First-principles data

Br2ClNi2P in Pmm2, orthorhombic | PBE+D3(BJ) | density of states N(E) averaged over approximately EF ± 0.2 eV 0.366 states/eV per atom | near-EF spin polarization 0.47 % | maximum local spin moment 0.782 μ_B
WC-type NNb(11-20) surface, 8.9 Å thick layer | PW91 | density of states N(E) averaged over approximately EF ± 0.2 eV 0.573 states/eV per atom
IrLaP(110) surface in I41md, tetragonal, 7.3 Å thick layer | PBE | density of states N(E) averaged over approximately EF ± 0.2 eV 0.482 states/eV per atom
AuPt(11-20) surface in P-6m2, hexagonal, 12.5 Å thick layer | r²SCAN | density of states N(E) averaged over approximately EF ± 0.2 eV 0.549 states/eV per atom